DFT results

Ir (Fm-3m, no. 225), freestanding 3.11-nm-thick (111)-oriented thin film, 14 atomic planes, ordered array of 7.8 H adatoms per nm² on the upper surface, at 300 K, current flow in the [10-1] direction | PBEsol + non-self-consistent spin-orbit coupling on rescaled r2SCAN geometries (remark: not checked against measurements) | ballistic-limit G/W (chemical potential shift Δμ = -0.2 eV): 54.0 G₀/nm | ballistic-limit G/W (chemical potential shift Δμ = -0.1 eV): 54.7 G₀/nm | ballistic-limit G/W (chemical potential shift Δμ = +0.1 eV): 54.6 G₀/nm | ballistic-limit G/W (chemical potential shift Δμ = +0.2 eV): 53.0 G₀/nm
Rh (Fm-3m), free-standing 3.08 nm thick (111) film, 14 atomic layers, 300 K, current along [1-21] | PBEsol on rescaled r2SCAN geometries (remark: not checked against measurements; functionals differ widely on its moments) | ballistic-limit G/W (chemical potential shift Δμ = -0.2 eV): 74.9 G₀/nm | ballistic-limit G/W (chemical potential shift Δμ = -0.1 eV): 72.6 G₀/nm | ballistic-limit G/W (chemical potential shift Δμ = +0.1 eV): 72.4 G₀/nm | ballistic-limit G/W (chemical potential shift Δμ = +0.2 eV): 73.4 G₀/nm
Mo (Im-3m, no. 229), freestanding 2.23-nm-thick (110)-oriented thin film, at 300 K, for charge transport in the [001] direction in a slab of 10 atomic planes | DFT-r2SCAN (remark: not checked against measurements) | width-normalized ballistic conductance: 36.4 G₀/nm | Sharvin conductance per unit cross section G_Sh/A: 1.26 ×10¹⁵ S/m² | conductance per unit cross section relative to bulk in the ballistic limit: 1.03 | electrical conductivity normalized to the bulk value for the same constant relaxation time: 0.911
RuAl (Pm-3m, no. 221), freestanding 1.05-nm-thick (110)-oriented thin film, 5 atomic planes, ordered array of 7.9 O adatoms per nm² on the upper surface, at 300 K, current flow in the [001] direction | PBEsol on rescaled r2SCAN geometries (remark: not checked against measurements; functionals differ widely on its moments) | width-normalized ballistic conductance: 16.4 G₀/nm | Sharvin conductance per unit cross section G_Sh/A: 1.21 ×10¹⁵ S/m² | conductance per unit cross section relative to bulk in the ballistic limit: 0.942 | electrical conductivity normalized to the bulk value for the same constant relaxation time: 0.606 | G_bal/G_bal,clean along the same crystal direction: 1.03
NiSi (Pnma, no. 62), freestanding 0.56-nm-thick (001)-oriented thin film, 8-atomic-layer slab, both surfaces Si-terminated, unrelaxed spacing of 0.59 Å to the subsurface Ni layer, T = 300 K, transport along [010] | RPBE on rescaled r2SCAN geometries (remark: not checked against measurements; a slightly lower magnetic state may exist) | ballistic-limit G/W (chemical potential shift Δμ = -0.2 eV): 5.00 G₀/nm | ballistic-limit G/W (chemical potential shift Δμ = -0.1 eV): 6.67 G₀/nm | ballistic-limit G/W (chemical potential shift Δμ = +0.1 eV): 6.31 G₀/nm | ballistic-limit G/W (chemical potential shift Δμ = +0.2 eV): 5.95 G₀/nm
MoSi2 (I4/mmm, no. 139), freestanding 1.13-nm-thick (110)-oriented thin film, at 300 K, for charge transport in the [1-1-1] direction in a slab of 5 atomic planes | DFT-r2SCAN (remark: not checked against measurements) | ballistic-limit G/W (chemical potential shift Δμ = -0.2 eV): 5.34 G₀/nm | ballistic-limit G/W (chemical potential shift Δμ = -0.1 eV): 4.87 G₀/nm | ballistic-limit G/W (chemical potential shift Δμ = +0.1 eV): 4.94 G₀/nm | ballistic-limit G/W (chemical potential shift Δμ = +0.2 eV): 5.92 G₀/nm
NiAl (Pm-3m, no. 221), freestanding 0.81-nm-thick (110)-oriented thin film, at 300 K, for charge transport in the [1-10] direction in a slab of 4 atomic planes | DFT-r2SCAN (remark: not checked against measurements) | width-normalized ballistic conductance: 11.0 G₀/nm | Sharvin conductance per unit cross section G_Sh/A: 1.05 ×10¹⁵ S/m² | conductance per unit cross section relative to bulk in the ballistic limit: 1.02 | electrical conductivity normalized to the bulk value for the same constant relaxation time: 0.889
RhAl (Pm-3m, no. 221), freestanding 1.47-nm-thick (110)-oriented thin film, at 300 K, for charge transport in the [1-10] direction in a slab of 7 atomic planes | RPBE on rescaled r2SCAN geometries (remark: not checked against measurements) | width-normalized ballistic conductance: 6.68 G₀/nm | Sharvin conductance per unit cross section G_Sh/A: 0.347 ×10¹⁵ S/m² | conductance per unit cross section relative to bulk in the ballistic limit: 0.826 | electrical conductivity normalized to the bulk value for the same constant relaxation time: 0.777